Computed values

PBEsol gives the MnCdSSe (112̄0) surface (R3m) (7.6 Å slab) (remark: not the ground state) a calculated E_gap of 0.0 eV.
PBE predicts that a free-standing 2D crystal of GeSb₂Te₄ (GST124) (R3m) (1-layer-thick film) (remark: doubtful) has an EA of 4.2 eV.
PBE+D3(BJ) predicts that the neutral V_P defect in AlPS₂Se₂ (P4̄) (24-site supercell) has a calculated largest energy gap near the Fermi level of 1.363 eV and a calculated highest occupied to lowest unoccupied eigenvalue gap of 0.000 eV.
SevenNet-0 (machine-learned potential) predicts that orthorhombic nickel germanide (Pnma) has a ΔHf of -0.3 eV atom⁻¹.